Relaxed structures from a DFT study of a vacancy of Ge next to interstitial H in SiGe (F-43m)

They can include metastable forms and reference structures, such as a clean host or a free molecule. Learned potentials proposed many of the starting structures, and made any amorphous part.

A periodic cell (Ge107HSi108, charge -2, net moment 1 μB), relaxed in HSE06:
216
Lattice="-0.0001 0 -16.6403 16.6402 0 0.0001 0 -16.6402 0" pbc="T T T"
Ge 11.092 -16.618 -16.633
Ge 8.278 -13.886 -16.631
Ge 5.553 -11.091 -16.638
Ge 5.532 -0.012 -16.637
H 10.44 -11.674 -16.049
Si 12.377 -10.021 -15.616
Si 1.39 -15.258 -15.25
Si 12.493 -15.221 -15.266
Si 4.159 -12.476 -15.254
Si 1.382 -9.707 -15.258
Si 6.959 -9.693 -15.281
Si 9.71 -6.993 -15.283
Si 15.22 -6.967 -15.274
Si 4.164 -6.931 -15.257
Si 1.371 -4.17 -15.258
Si 6.945 -4.174 -15.257
Si 12.472 -4.173 -15.263
Si 4.153 -1.403 -15.251
Si 9.71 -1.381 -15.255
Si 15.246 -1.383 -15.253
Si 6.907 -15.269 -15.246
Si 9.619 -12.556 -15.173
Si 15.26 -12.492 -15.237
Ge 11.149 -8.481 -14.043
Ge 13.86 -16.627 -13.874
Ge 0.014 -13.867 -13.863
Ge 5.531 -13.871 -13.858
Ge 2.771 -11.09 -13.866
Ge 13.827 -11.063 -13.949
Ge 5.559 -8.325 -13.882
Ge 16.623 -8.327 -13.874
Ge 2.768 -5.551 -13.871
Ge 8.344 -5.575 -13.889
Ge 13.851 -5.572 -13.878
Ge 5.553 -2.786 -13.87
Ge 11.094 -2.777 -13.871
Ge 16.627 -2.78 -13.869
Ge 2.771 -0.01 -13.864
Ge 8.316 -0.003 -13.863
Ge 11.091 -13.886 -13.843
Ge 8.277 -11.1 -13.842
Si 12.448 -7.017 -12.563
Si 4.15 -15.259 -12.471
Si 9.704 -15.265 -12.465
Si 15.254 -15.249 -12.481
Si 1.39 -12.479 -12.472
Si 6.906 -12.484 -12.459
Si 12.494 -12.464 -12.507
Si 4.165 -9.703 -12.486
Si 9.727 -9.712 -12.526
Si 15.226 -9.727 -12.509
Si 1.375 -6.939 -12.489
Si 6.942 -6.937 -12.491
Si 4.158 -4.165 -12.483
Si 9.708 -4.175 -12.491
Si 15.236 -4.174 -12.489
Si 1.376 -1.393 -12.479
Si 6.933 -1.394 -12.478
Si 12.478 -1.382 -12.485
Ge 2.77 -13.866 -11.079
Ge 8.315 -13.867 -11.086
Ge 13.861 -13.856 -11.102
Ge 5.531 -11.092 -11.077
Ge 11.092 -11.097 -11.111
Ge 16.626 -11.09 -11.105
Ge 2.769 -8.321 -11.101
Ge 8.34 -8.329 -11.119
Ge 13.856 -8.328 -11.119
Ge 5.55 -5.552 -11.1
Ge 11.102 -5.587 -11.135
Ge 16.632 -5.55 -11.098
Ge 2.771 -2.775 -11.094
Ge 8.325 -2.783 -11.095
Ge 13.861 -2.776 -11.098
Ge 5.548 -0.002 -11.088
Ge 11.091 -0.007 -11.083
Ge 16.633 0.001 -11.09
Si 1.376 -15.251 -9.697
Si 6.932 -15.253 -9.696
Si 12.478 -15.245 -9.707
Si 4.152 -12.478 -9.686
Si 9.71 -12.475 -9.708
Si 15.247 -12.476 -9.706
Si 1.378 -9.708 -9.714
Si 6.946 -9.706 -9.716
Si 12.474 -9.708 -9.716
Si 4.159 -6.935 -9.713
Si 9.709 -6.938 -9.717
Si 15.238 -6.939 -9.72
Si 1.381 -4.161 -9.709
Si 6.932 -4.163 -9.708
Si 12.471 -4.174 -9.725
Si 4.156 -1.386 -9.703
Si 9.704 -1.391 -9.699
Si 15.244 -1.385 -9.704
Ge 2.771 -16.635 -8.314
Ge 8.325 -16.635 -8.307
Ge 13.861 -16.631 -8.313
Ge 5.552 -13.86 -8.304
Ge 11.094 -13.859 -8.312
Ge 16.627 -13.861 -8.309
Ge 2.758 -11.088 -8.311
Ge 8.326 -11.088 -8.315
Ge 13.858 -11.09 -8.317
Ge 5.554 -8.319 -8.329
Ge 11.092 -8.321 -8.321
Ge 16.631 -8.319 -8.327
Ge 2.772 -5.546 -8.324
Ge 8.324 -5.548 -8.324
Ge 13.861 -5.545 -8.327
Ge 5.547 -2.771 -8.318
Ge 11.095 -2.772 -8.318
Ge 16.637 -2.769 -8.32
Si 4.157 -15.247 -6.924
Si 9.708 -15.24 -6.916
Si 15.236 -15.241 -6.914
Si 1.37 -12.471 -6.918
Si 6.944 -12.473 -6.917
Si 12.472 -12.467 -6.917
Si 4.165 -9.705 -6.938
Si 9.711 -9.704 -6.92
Si 15.246 -9.7 -6.93
Si 1.381 -6.931 -6.94
Si 6.937 -6.935 -6.933
Si 12.477 -6.928 -6.933
Si 4.158 -4.157 -6.932
Si 9.707 -4.155 -6.934
Si 15.246 -4.153 -6.935
Si 1.38 -1.38 -6.928
Si 6.932 -1.382 -6.927
Si 12.47 -1.364 -6.915
Ge 2.777 -8.315 -5.556
Ge 5.55 -16.63 -5.537
Ge 11.102 -16.595 -5.502
Ge 16.632 -16.631 -5.539
Ge 2.767 -13.858 -5.538
Ge 13.851 -13.851 -5.516
Ge 8.343 -13.842 -5.516
Ge 5.554 -11.08 -5.538
Ge 11.094 -11.081 -5.516
Ge 16.618 -11.088 -5.526
Ge 8.317 -8.317 -5.536
Ge 13.858 -8.317 -5.541
Ge 5.549 -5.543 -5.547
Ge 11.086 -5.543 -5.546
Ge 16.637 -5.539 -5.55
Ge 2.772 -2.766 -5.544
Ge 8.324 -2.766 -5.541
Ge 13.861 -2.763 -5.543
Si 6.941 -15.239 -4.153
Si 4.163 -12.473 -4.158
Si 1.393 -9.7 -4.167
Si 4.158 -6.929 -4.16
Si 9.716 -6.937 -4.153
Si 15.253 -6.926 -4.163
Si 6.937 -4.157 -4.154
Si 12.477 -4.157 -4.16
Si 1.38 -4.149 -4.158
Si 4.159 -1.377 -4.154
Si 9.709 -1.372 -4.151
Si 1.374 -15.241 -4.15
Si 12.447 -15.166 -4.072
Si 15.218 -12.454 -4.12
Si 9.708 -12.448 -4.1
Si 6.948 -9.714 -4.136
Si 12.476 -9.68 -4.13
Si 15.238 -1.368 -4.15
Ge 2.768 -16.629 -2.768
Ge 8.34 -16.611 -2.76
Ge 13.855 -16.609 -2.76
Ge 16.622 -13.855 -2.762
Ge 5.559 -13.848 -2.765
Ge 2.773 -11.089 -2.771
Ge 0.019 -8.305 -2.784
Ge 5.55 -8.313 -2.777
Ge 8.317 -5.554 -2.772
Ge 2.777 -5.533 -2.774
Ge 13.858 -5.55 -2.771
Ge 5.554 -2.761 -2.77
Ge 11.092 -2.769 -2.768
Ge 16.63 -2.762 -2.77
Ge 13.826 -11.078 -2.71
Ge 8.387 -11.005 -2.704
Ge 11.033 -8.352 -2.738
Ge 11.147 -13.685 -2.609
Si 4.164 -15.244 -1.386
Si 9.726 -15.203 -1.378
Si 15.223 -15.217 -1.361
Si 1.382 -12.472 -1.383
Si 6.958 -12.448 -1.397
Si 4.165 -9.702 -1.387
Si 15.272 -9.681 -1.408
Si 6.951 -6.957 -1.375
Si 12.475 -6.961 -1.409
Si 1.393 -6.922 -1.389
Si 4.166 -4.152 -1.384
Si 9.711 -4.17 -1.386
Si 15.246 -4.159 -1.389
Si 1.377 -1.375 -1.381
Si 6.946 -1.373 -1.384
Si 12.474 -1.373 -1.381
Si 9.961 -9.891 -1.21
Si 12.367 -12.105 -1.068
Ge 8.392 -8.392 -0.086
Ge 16.624 -16.624 0.001
Ge 2.771 -13.863 0.001
Ge 13.822 -13.775 -0.026
Ge 16.628 -11.089 0
Ge 13.829 -8.377 -0.008
Ge 2.774 -8.318 -0.001
Ge 5.556 -5.553 -0.01
Ge 11.095 -5.574 -0.008
Ge 16.62 -5.562 -0.001
Ge 2.759 -2.778 -0.001
Ge 8.327 -2.774 -0.001
Ge 13.858 -2.772 0.001

A periodic cell (Ge107HSi108, charge -1), relaxed in HSE06:
216
Lattice="-0.0001 0 -16.6403 16.6402 0 0.0001 0 -16.6402 0" pbc="T T T"
Ge 11.09 -16.608 -16.636
Ge 8.274 -13.899 -16.629
Ge 5.534 -0.018 -16.638
H 10.412 -11.658 -15.957
Si 12.538 -10.013 -15.558
Si 1.39 -15.264 -15.254
Si 12.479 -15.196 -15.27
Si 4.16 -12.486 -15.256
Si 1.392 -9.706 -15.26
Si 6.977 -9.737 -15.278
Si 9.753 -7.026 -15.299
Si 4.18 -6.942 -15.262
Si 15.258 -6.939 -15.26
Si 1.386 -4.163 -15.257
Si 6.964 -4.193 -15.266
Si 12.482 -4.174 -15.266
Si 4.161 -1.411 -15.252
Si 9.714 -1.38 -15.26
Si 15.243 -1.375 -15.255
Si 6.903 -15.277 -15.24
Si 15.265 -12.493 -15.243
Si 9.587 -12.583 -15.132
Ge 11.165 -8.52 -14.049
Ge 13.856 -16.613 -13.885
Ge 0.016 -13.877 -13.87
Ge 5.525 -13.883 -13.854
Ge 2.777 -11.095 -13.871
Ge 13.891 -11.089 -13.885
Ge 0.005 -8.322 -13.87
Ge 5.579 -8.336 -13.895
Ge 2.784 -5.552 -13.877
Ge 8.361 -5.607 -13.906
Ge 13.863 -5.567 -13.877
Ge 5.564 -2.803 -13.878
Ge 11.099 -2.779 -13.88
Ge 16.631 -2.775 -13.874
Ge 2.77 -0.022 -13.868
Ge 8.317 -0.011 -13.863
Ge 11.083 -13.899 -13.82
Ge 8.257 -11.127 -13.802
Si 12.476 -7.039 -12.573
Si 4.144 -15.271 -12.47
Si 15.256 -15.253 -12.485
Si 1.391 -12.484 -12.481
Si 12.494 -12.475 -12.492
Si 4.178 -9.713 -12.496
Si 9.732 -9.737 -12.523
Si 15.259 -9.71 -12.481
Si 1.395 -6.936 -12.487
Si 6.953 -6.949 -12.498
Si 4.168 -4.17 -12.484
Si 9.721 -4.193 -12.51
Si 15.244 -4.168 -12.486
Si 1.378 -1.396 -12.477
Si 6.937 -1.408 -12.483
Si 12.479 -1.377 -12.496
Si 9.695 -15.277 -12.449
Si 6.886 -12.51 -12.432
Ge 11.112 -5.603 -11.151
Ge 2.764 -13.873 -11.083
Ge 8.309 -13.883 -11.07
Ge 13.868 -13.867 -11.098
Ge 0.004 -11.098 -11.096
Ge 5.52 -11.101 -11.065
Ge 11.099 -11.105 -11.1
Ge 2.787 -8.325 -11.108
Ge 8.349 -8.336 -11.124
Ge 13.872 -8.327 -11.104
Ge 5.561 -5.561 -11.107
Ge 0.004 -5.547 -11.102
Ge 2.777 -2.78 -11.097
Ge 8.333 -2.803 -11.11
Ge 13.865 -2.765 -11.105
Ge 5.548 -0.016 -11.093
Ge 11.092 -0.018 -11.08
Ge 16.634 -0.001 -11.09
Si 1.373 -15.252 -9.693
Si 6.925 -15.272 -9.69
Si 12.481 -15.254 -9.707
Si 4.134 -12.487 -9.68
Si 9.71 -12.486 -9.706
Si 15.253 -12.481 -9.706
Si 1.396 -9.709 -9.716
Si 6.95 -9.713 -9.723
Si 12.483 -9.71 -9.715
Si 4.17 -6.939 -9.716
Si 9.716 -6.942 -9.726
Si 15.253 -6.93 -9.715
Si 1.388 -4.161 -9.708
Si 6.939 -4.17 -9.713
Si 12.478 -4.173 -9.74
Si 4.157 -1.392 -9.703
Si 9.706 -1.412 -9.707
Si 15.245 -1.382 -9.7
Ge 13.862 -16.631 -8.304
Ge 5.538 -13.873 -8.31
Ge 11.097 -13.869 -8.316
Ge 16.624 -13.863 -8.301
Ge 2.749 -11.095 -8.294
Ge 8.326 -11.096 -8.322
Ge 13.866 -11.093 -8.321
Ge 0.011 -8.318 -8.334
Ge 5.562 -8.325 -8.333
Ge 11.099 -8.32 -8.328
Ge 8.332 -5.552 -8.329
Ge 2.781 -5.549 -8.327
Ge 13.872 -5.53 -8.335
Ge 0.001 -2.767 -8.321
Ge 5.551 -2.78 -8.322
Ge 11.101 -2.778 -8.315
Ge 2.769 0.001 -8.315
Ge 8.323 -0.022 -8.316
Si 12.485 -6.915 -6.954
Si 4.147 -15.252 -6.918
Si 9.709 -15.264 -6.936
Si 15.231 -15.236 -6.902
Si 1.35 -12.472 -6.895
Si 6.935 -12.484 -6.937
Si 12.475 -12.472 -6.927
Si 4.171 -9.709 -6.942
Si 9.714 -9.706 -6.937
Si 15.263 -9.701 -6.947
Si 1.393 -6.93 -6.939
Si 6.942 -6.936 -6.94
Si 4.162 -4.161 -6.933
Si 9.711 -4.163 -6.932
Si 15.251 -4.143 -6.932
Si 1.38 -1.378 -6.926
Si 6.931 -1.397 -6.924
Si 12.47 -1.359 -6.904
Ge 8.324 -13.877 -5.562
Ge 2.789 -8.318 -5.556
Ge 8.324 -8.322 -5.551
Ge 13.89 -8.291 -5.587
Ge 0.008 -5.532 -5.554
Ge 11.098 -16.582 -5.487
Ge 16.629 -16.629 -5.535
Ge 2.755 -13.863 -5.53
Ge 13.84 -13.843 -5.504
Ge 5.551 -11.098 -5.549
Ge 11.094 -11.085 -5.539
Ge 16.593 -11.083 -5.498
Ge 5.556 -5.547 -5.55
Ge 11.1 -5.547 -5.547
Ge 2.775 -2.767 -5.547
Ge 8.328 -2.775 -5.536
Ge 13.865 -2.754 -5.535
Ge 5.544 -0.001 -5.539
Si 6.939 -15.253 -4.162
Si 4.161 -12.481 -4.158
Si 9.697 -12.493 -4.17
Si 1.402 -9.701 -4.168
Si 6.936 -9.71 -4.165
Si 12.506 -9.656 -4.207
Si 4.17 -6.93 -4.159
Si 9.714 -6.939 -4.164
Si 15.268 -6.921 -4.173
Si 12.484 -4.156 -4.157
Si 1.386 -4.143 -4.157
Si 4.154 -1.382 -4.151
Si 1.357 -15.236 -4.137
Si 15.173 -12.442 -4.078
Si 6.941 -4.168 -4.15
Si 9.71 -1.375 -4.149
Si 15.232 -1.351 -4.137
Si 12.431 -15.131 -4.044
Ge 2.759 -16.63 -2.767
Ge 8.34 -16.613 -2.762
Ge 5.552 -13.866 -2.774
Ge 2.776 -11.093 -2.772
Ge 8.34 -11.089 -2.797
Ge 0.042 -8.291 -2.795
Ge 5.559 -8.327 -2.777
Ge 11.1 -8.341 -2.797
Ge 8.331 -5.567 -2.769
Ge 13.872 -5.55 -2.777
Ge 2.79 -5.529 -2.777
Ge 5.559 -2.765 -2.77
Ge 11.098 -2.768 -2.767
Ge 16.629 -2.754 -2.77
Ge 13.842 -16.582 -2.748
Ge 16.599 -13.843 -2.745
Ge 13.784 -10.994 -2.689
Ge 11.113 -13.618 -2.585
Si 4.161 -15.254 -1.386
Si 9.725 -15.196 -1.385
Si 1.382 -12.471 -1.381
Si 6.947 -12.475 -1.399
Si 10.013 -10.013 -1.443
Si 4.169 -9.71 -1.388
Si 15.302 -9.656 -1.412
Si 7.028 -7.039 -1.382
Si 12.499 -6.964 -1.404
Si 1.409 -6.915 -1.391
Si 4.194 -4.173 -1.383
Si 9.721 -4.174 -1.387
Si 15.252 -4.156 -1.389
Si 1.359 -1.359 -1.376
Si 6.95 -1.377 -1.384
Si 12.473 -1.366 -1.378
Si 15.139 -15.131 -1.337
Si 12.135 -11.749 -1.041
Ge 8.503 -8.52 -0.07
Ge 16.582 -16.582 -0.003
Ge 2.771 -13.869 -0.002
Ge 13.68 -13.618 -0.018
Ge 5.554 -11.105 -0.004
Ge 16.634 -11.085 0.001
Ge 2.783 -8.319 -0.004
Ge 13.892 -8.341 -0.005
Ge 5.606 -5.602 -0.017
Ge 11.111 -5.578 -0.016
Ge 0.002 -5.547 -0.005
Ge 2.769 -2.778 -0.006
Ge 8.335 -2.779 -0.004
Ge 13.862 -2.768 -0.003

A periodic cell (Ge107HSi108, net moment 1 μB), relaxed in HSE06:
216
Lattice="-0.0001 0 -16.6403 16.6402 0 0.0001 0 -16.6402 0" pbc="T T T"
Ge 11.099 -16.625 -16.627
Ge 16.625 -16.625 -16.628
Ge 2.778 -13.872 -16.637
Ge 8.316 -13.85 -16.625
Ge 13.881 -13.824 -16.587
Ge 0.014 -11.096 -16.637
Ge 5.547 -0.003 -16.637
Si 12.503 -10.095 -15.583
Si 4.159 -12.483 -15.251
Si 1.397 -9.71 -15.255
Si 6.925 -9.709 -15.262
Si 9.719 -6.983 -15.287
Si 15.229 -6.975 -15.268
Si 4.161 -6.932 -15.255
Si 1.371 -4.175 -15.257
Si 6.952 -4.176 -15.259
Si 12.475 -4.172 -15.261
Si 4.168 -1.405 -15.251
Si 9.714 -1.385 -15.251
Si 1.41 -15.274 -15.247
Si 6.926 -15.252 -15.243
Si 12.496 -15.251 -15.237
Si 9.726 -12.497 -15.237
Si 15.332 -12.521 -15.213
Si 15.25 -1.392 -15.249
Ge 11.122 -8.54 -14.081
Ge 5.537 -13.874 -13.86
Ge 11.099 -13.879 -13.854
Ge 2.778 -11.096 -13.861
Ge 8.316 -11.108 -13.884
Ge 13.881 -11.146 -13.909
Ge 5.546 -8.323 -13.868
Ge 16.637 -8.331 -13.877
Ge 2.768 -5.552 -13.87
Ge 8.345 -5.579 -13.88
Ge 13.855 -5.579 -13.886
Ge 5.562 -2.791 -13.869
Ge 11.097 -2.78 -13.869
Ge 16.631 -2.788 -13.867
Ge 2.786 -0.023 -13.859
Ge 8.321 -0.001 -13.867
Ge 13.873 -0.007 -13.856
Ge 0.055 -13.9 -13.833
Si 12.462 -7.052 -12.6
Si 4.158 -15.265 -12.469
Si 9.704 -15.263 -12.47
Si 15.265 -15.265 -12.469
Si 1.41 -12.487 -12.46
Si 6.926 -12.49 -12.482
Si 12.496 -12.497 -12.483
Si 4.162 -9.708 -12.477
Si 9.723 -9.736 -12.524
Si 15.238 -9.722 -12.511
Si 1.379 -6.94 -12.486
Si 6.942 -6.942 -12.488
Si 4.161 -4.167 -12.485
Si 9.713 -4.178 -12.491
Si 15.239 -4.182 -12.487
Si 1.382 -1.401 -12.477
Si 6.939 -1.394 -12.48
Si 12.48 -1.394 -12.476
Ge 11.102 -5.612 -11.158
Ge 2.786 -13.874 -11.07
Ge 8.321 -13.867 -11.093
Ge 13.873 -13.878 -11.086
Ge 5.547 -11.097 -11.09
Ge 11.099 -11.107 -11.109
Ge 16.625 -11.105 -11.108
Ge 2.766 -8.324 -11.098
Ge 8.344 -8.333 -11.123
Ge 13.854 -8.341 -11.124
Ge 5.551 -5.553 -11.102
Ge 16.634 -5.554 -11.098
Ge 2.776 -2.78 -11.094
Ge 8.329 -2.783 -11.097
Ge 13.864 -2.787 -11.094
Ge 0.002 -0.012 -11.082
Ge 5.555 -0.006 -11.088
Ge 11.095 -0.008 -11.086
Si 1.382 -15.257 -9.693
Si 6.939 -15.254 -9.7
Si 12.481 -15.258 -9.699
Si 4.168 -12.482 -9.689
Si 9.714 -12.483 -9.709
Si 15.25 -12.484 -9.701
Si 1.369 -9.711 -9.72
Si 6.952 -9.712 -9.723
Si 12.476 -9.715 -9.716
Si 4.159 -6.936 -9.717
Si 9.713 -6.944 -9.723
Si 15.236 -6.943 -9.726
Si 1.383 -4.164 -9.711
Si 6.933 -4.161 -9.713
Si 12.473 -4.191 -9.733
Si 4.159 -1.388 -9.705
Si 9.707 -1.391 -9.702
Si 15.248 -1.395 -9.699
Ge 8.329 -16.637 -8.31
Ge 5.562 -13.865 -8.303
Ge 11.097 -13.865 -8.313
Ge 16.631 -13.867 -8.306
Ge 2.753 -11.095 -8.325
Ge 8.33 -11.094 -8.321
Ge 13.861 -11.094 -8.319
Ge 5.556 -8.321 -8.341
Ge 11.096 -8.323 -8.326
Ge 16.625 -8.323 -8.331
Ge 13.862 -5.553 -8.327
Ge 2.773 -5.548 -8.327
Ge 8.327 -5.545 -8.336
Ge 0.001 -2.775 -8.318
Ge 5.549 -2.772 -8.321
Ge 11.099 -2.773 -8.32
Ge 2.776 0 -8.313
Ge 13.864 0 -8.307
Si 4.153 -9.702 -6.962
Si 4.161 -15.249 -6.926
Si 9.713 -15.242 -6.916
Si 15.239 -15.246 -6.912
Si 1.371 -12.477 -6.918
Si 6.952 -12.474 -6.917
Si 12.475 -12.473 -6.921
Si 9.71 -9.703 -6.931
Si 15.245 -9.705 -6.932
Si 1.375 -6.93 -6.948
Si 6.933 -6.926 -6.949
Si 12.477 -6.936 -6.932
Si 4.156 -4.155 -6.938
Si 9.705 -4.153 -6.94
Si 15.245 -4.155 -6.938
Si 1.383 -1.383 -6.929
Si 6.933 -1.38 -6.932
Si 12.473 -1.36 -6.902
Ge 5.527 -11.09 -5.569
Ge 2.775 -8.313 -5.571
Ge 8.312 -8.312 -5.559
Ge 5.549 -5.537 -5.556
Ge 11.09 -5.538 -5.555
Ge 16.636 -5.539 -5.555
Ge 5.551 -16.632 -5.54
Ge 11.102 -16.575 -5.481
Ge 16.634 -16.635 -5.539
Ge 2.768 -13.864 -5.542
Ge 8.345 -13.854 -5.514
Ge 13.855 -13.848 -5.515
Ge 11.094 -11.082 -5.531
Ge 16.621 -11.085 -5.526
Ge 13.865 -8.32 -5.539
Ge 2.773 -2.767 -5.546
Ge 8.327 -2.758 -5.548
Ge 13.862 -2.767 -5.54
Si 1.379 -15.248 -4.154
Si 6.942 -15.246 -4.151
Si 4.161 -12.478 -4.162
Si 1.403 -9.702 -4.176
Si 6.89 -9.685 -4.194
Si 4.146 -6.916 -4.177
Si 9.695 -6.918 -4.175
Si 15.259 -6.929 -4.164
Si 12.477 -4.161 -4.158
Si 1.375 -4.145 -4.163
Si 6.933 -4.144 -4.167
Si 4.159 -1.377 -4.158
Si 15.236 -1.367 -4.151
Si 15.229 -12.466 -4.118
Si 9.719 -12.447 -4.11
Si 12.482 -9.703 -4.139
Si 9.713 -1.37 -4.149
Si 12.462 -15.134 -4.041
Ge 2.766 -16.636 -2.769
Ge 8.344 -16.611 -2.761
Ge 13.854 -16.609 -2.753
Ge 5.546 -13.866 -2.77
Ge 16.637 -13.857 -2.762
Ge 2.776 -11.092 -2.778
Ge 8.253 -11.07 -2.813
Ge 0.043 -8.296 -2.798
Ge 5.521 -8.304 -2.79
Ge 11.078 -8.301 -2.792
Ge 13.865 -5.555 -2.773
Ge 2.775 -5.522 -2.781
Ge 8.312 -5.534 -2.781
Ge 5.556 -2.752 -2.773
Ge 11.096 -2.768 -2.77
Ge 16.626 -2.762 -2.77
Ge 13.856 -11.06 -2.7
Ge 11.122 -13.653 -2.553
Si 9.584 -9.624 -1.469
Si 4.162 -15.256 -1.385
Si 9.723 -15.209 -1.357
Si 15.239 -15.223 -1.371
Si 1.397 -12.479 -1.384
Si 6.925 -12.472 -1.385
Si 4.155 -9.701 -1.393
Si 15.318 -9.679 -1.414
Si 12.482 -6.954 -1.391
Si 1.403 -6.917 -1.392
Si 6.89 -6.9 -1.408
Si 9.71 -4.162 -1.39
Si 15.245 -4.162 -1.388
Si 4.154 -4.132 -1.391
Si 1.369 -1.373 -1.383
Si 6.952 -1.371 -1.382
Si 12.476 -1.377 -1.378
Si 12.503 -12.151 -0.998
H 10.372 -10.517 -0.577
Ge 5.535 -11.091 -0.002
Ge 13.856 -8.393 -0.033
Ge 2.776 -8.315 -0.002
Ge 8.254 -8.28 -0.023
Ge 11.094 -5.562 -0.011
Ge 16.621 -5.567 -0.008
Ge 5.527 -5.524 -0.004
Ge 2.753 -2.769 0.001
Ge 8.33 -2.773 0
Ge 13.861 -2.775 0.001
